1. Al4NAs3 (Amm2), +3% biaxial strain in the (010) plane: GFN1-xTB (tight binding) (remark: doubtful: it relaxed to a cell whose proportions differ from the given one's by over 8%) min. optical phonon freq. at Γ (imag. as negative) 35.08 cm^-1
2. InGa4AlSb6 (P3m1), -1.5% uniaxial strain along [11-20]: MACE-MPA-0 (machine-learned potential) min. optical phonon freq. at Γ (imag. as negative) 26.66 cm^-1
3. monoclinic CsKPdO<sub>2</sub> (C2/m), on the lattice of KRbPdO2: GGA-PBEsol min. optical phonon freq. at Γ (imag. as negative) 63.62 cm^-1
4. MgLuCu3Ag (R3m): PET-OMAD-S (machine-learned potential) min. optical phonon freq. at Γ (imag. as negative) 78.61 cm^-1
5. tetragonal Zr<sub>2</sub>ZnIn (I4/mmm): MACE-MPA-0 (machine-learned potential) min. optical phonon freq. at Γ (imag. as negative) 111.5 cm^-1
6. tetragonal VGeAs (I4mm): HSEsol min. optical phonon freq. at Γ (imag. as negative) 179.7 cm^-1
7. AgAlO2 (P63/mmc), -0.75% biaxial strain in the (11-20) plane: GAM min. optical phonon freq. at Γ (imag. as negative) 45.57 cm^-1, average ε<sub>∞</sub> 5.234, long-wavelength index of refraction (isotropic average) 2.288
8. theta-Al<sub>2</sub>O<sub>3</sub>, -1.5% uniaxial strain along [010]: GGA-PBEsol min. optical phonon freq. at Γ (imag. as negative) 181.4 cm^-1, average ε<sub>∞</sub> 3.196, long-wavelength index of refraction (isotropic average) 1.788; vs measured: unstrained Al2O3 (phase not stated): electronic permittivity = 3.05, refractive index = 1.8 (rounded)
9. TaW3Mo4 (Pmmm), -1.5% biaxial strain in the (100) plane: r²SCAN min. optical phonon freq. at Γ (imag. as negative) 101.4 cm^-1
10. NbPtGa (F-43m): r²SCAN min. optical phonon freq. at Γ (imag. as negative) 188.8 cm^-1, mean phonon thermal conductivity κ<sub>ph</sub> at a temperature of 300 K 26.44 W/(m·K), average κ<sub>L</sub> at 300 K (isotopically pure) 27.05 W/(m·K)
11. tetragonal Mg<sub>4</sub>GeSe<sub>5</sub> (I4/m): HSEsol min. optical phonon freq. at Γ (imag. as negative) -51.94 cm^-1
12. orthorhombic ScTaB<sub>4</sub> (Immm): GGA-PBEsol min. optical phonon freq. at Γ (imag. as negative) 255.8 cm^-1, λ 0.150, 300 K electron mean free path 32.51 nm
13. rhombohedral CuGePTe (R3m): HSE min. optical phonon freq. at Γ (imag. as negative) 52.57 cm^-1
14. orthorhombic Zr<sub>3</sub>Mg (Pmmm), on the lattice of Zr3Zn: r²SCAN min. optical phonon freq. at Γ (imag. as negative) 118.8 cm^-1
15. orthorhombic La<sub>2</sub>Pd<sub>3</sub> (Immm): r²SCAN min. optical phonon freq. at Γ (imag. as negative) 52.47 cm^-1
16. NiAs-type AlAs (P63/mmc), -1% uniaxial strain along [0001]: HSE min. optical phonon freq. at Γ (imag. as negative) 169.2 cm^-1